DFT results

amorphous InGaZnO4 (cooled at 3 K/ps), O atom (bonded to 1 In, 1 Ga and 1 Zn at 1.80 to 2.06 Å), defect-free, quenched sample 5
functional: LAK on r²SCAN geometries
remark: such values missed their lab check; a learned potential made the glass
electric quadrupole coupling constant C_Q of the O-17 nucleus: 4.13 MHz